RaAs<sub>2</sub>O<sub>6</sub> (space group P-31m, no. 162), (11-20) surface plane, 9.9 Å film; r2SCAN+D3(BJ)-ATM; surface energy per unit area: 0.76 J m-2
MoCo<sub>8</sub> (space group I4/mmm, no. 139), (100) surface plane, 14.9 Å film; GGA-PBEsol; surface energy per unit area: 2.93 J m-2